Calculated properties

## Al$_3$TiNiCoRh$_2$ (No. 38)
DFT (LDA) results
average DOS within approximately ±0.4 eV of the Fermi level: 0.604 states/eV per atom

## LiGa (Fd-3m)
rev-vdW-DF2 results
average DOS within approximately ±0.4 eV of the Fermi level: 0.195 states/eV per atom

## WVS₃Se (No. 156), neutral selenium vacancy, 24-atom cell
DFT (LDA) results
average DOS within approximately ±0.4 eV of the Fermi level: 0.476 states/eV per atom
spin polarization near the Fermi level: -6.55 %
total spin moment per cell: 1.13 μ_B
highest spin moment of any atom: 0.252 μ_B

## ThCr2Si2-type Co$_2$LaP$_2$, Cl dopant on a P site, 10% Cl substitution
AM05 results
average DOS within approximately ±0.4 eV of the Fermi level: 0.872 states/eV per atom

## Ir$_4$SiGe$_3$ (No. 146), Al dopant on a Si site, substitution level 1/4
DFT-r2SCAN results
remark: doubtful
average DOS within approximately ±0.4 eV of the Fermi level: 0.230 states/eV per atom

## 1T-TiLiS$_2$, As dopant on a S site, 12.5% As substitution
optB88-vdW results
average DOS within approximately ±0.4 eV of the Fermi level: 0.426 states/eV per atom

## PbSiGe$_2$ (No. 156), neutral missing Pb atom (next to 3 Ge and 1 Si), calculated in a cell of 32 atoms
DFT-PBEsol results
remark: doubtful
average DOS within approximately ±0.4 eV of the Fermi level: 0.274 states/eV per atom

## ZrSiO (P4/nmm), neutral O vacancy, 24-atom cell
DFT-PBEsol results
average DOS within approximately ±0.4 eV of the Fermi level: 0.238 states/eV per atom